DFT results

Sr2BeTiO5 [Imma, orthorhombic] by DFT-HSE06 -> calculated band gap 3.1 eV
LiScSe2 [R-3m, rhombohedral] by DFT-HSE06 -> calculated band gap 2.0 eV
Li3Ba2AgTe4 [P-3m1, trigonal] by r2SCAN+rVV10 -> density 4.91 g/cm³, energy above competing phases 20 meV/atom, cohesive energy 3.62 eV/atom
Cu3S2 [Ia-3] by DFT-r2SCAN -> volume 16 Å³ per atom